r2SCAN gives Ge1 Pd1 Sm1 (No. 62) a relative width of the superconducting gap distribution on the Fermi surface (r2SCAN functional) of 53 %, a ξ_clean (r²SCAN) of 122 nm, a r2SCAN London penetration depth λL in the clean limit of 70 nm, a λep⟨(ħω)²⟩ with the r²SCAN functional of 97 meV² and a logarithmic average phonon frequency ω_log of 10.2 meV. r2SCAN predicts that La3 Os1 Si2 (No. 62) has a relative width of the superconducting gap distribution on the Fermi surface (r2SCAN functional) of 34 %, a ξ_clean (r²SCAN) of 10 nm, a r2SCAN London penetration depth λL in the clean limit of 141 nm, a λep⟨(ħω)²⟩ with the r²SCAN functional of 286 meV² and a logarithmic moment ω_log of the Eliashberg spectral function at the r2SCAN level of 10.4 meV. r2SCAN gives Ti4TaN4 (I4/m) a relative width of the superconducting gap distribution on the Fermi surface (r2SCAN functional) of 60 %, a ξ_clean (r²SCAN) of 151 nm, a clean-limit London penetration depth of 70 nm, a λep⟨(ħω)²⟩ with the r²SCAN functional of 951 meV² and a logarithmic moment ω_log of the Eliashberg spectral function at the r2SCAN level of 33.1 meV. r2SCAN gives Pt7 Sb1 (No. 225) a relative width of the superconducting gap distribution on the Fermi surface (r2SCAN functional) of 79 %, a ξ_clean (r²SCAN) of 120 nm, a r2SCAN London penetration depth λL in the clean limit of 68 nm, a λep⟨(ħω)²⟩ with the r²SCAN functional of 60 meV² and a logarithmic moment ω_log of the Eliashberg spectral function at the r2SCAN level of 6.9 meV.